Calculated properties

Calculations on a single Rh adatom at an Sb-substituted B-type step of Rh(111), with every second edge atom replaced by Sb with r²SCAN+rVV10 (remark: the adatom is metastable, as it's lower once it enters or rearranges the surface; the slab's magnetism may be an artefact; the added element's arrangement is assumed) yield a total-energy difference, adatom at the base of the step minus adatom on the terrace of -0.798 eV.
Calculations on Ir/Ir(111), single adatom at an A-type step with alternating Ir and Mg edge atoms with r²SCAN+rVV10 (remark: the adatom is metastable, as it's lower once it enters or rearranges the surface; the added element's arrangement is assumed) yield a total-energy difference, adatom at the base of the step minus adatom on the terrace of -1.491 eV.
Calculations on a lone Ru adatom at a B step of Ru(0001) whose edge carries W in every third site, the step having a triangular microfacet with RPBE (remark: the added element's arrangement is assumed) yield a total-energy difference, adatom at the base of the step minus adatom on the terrace of -0.598 eV.
With PBEsol, we obtain for Cu/Cu(111), single adatom at an A-type step a total-energy difference, adatom at the base of the step minus adatom on the terrace of -0.658 eV.
Calculations on a single tantalum adatom at a close-packed step of Mo(110) with r²SCAN+rVV10 (remark: the slab's magnetism may be an artefact) yield a total-energy difference, adatom at the base of the step minus adatom on the terrace of -0.949 eV.